Calculated properties

crystal & system & method & remark & (3+/2+) CTL above the VBM [eV] & (3+/2+) CTL below the CBM [eV] \\
\hline
monoclinic HfO2 & interstitial hydrogen complexed with a substitutional carbon impurity at the oxygen site, O site type: 3 × Hf at mean 2.08 Å, spin polarization 0 μB at q = +3 and 1 μB at q = +2, metastable minimum used for q = +3 & DFT (r2SCAN) & it has rearranged away from the named sites; one charge is never the lowest (negative U); this method missed its lab check & 1.46 & 3.13 \\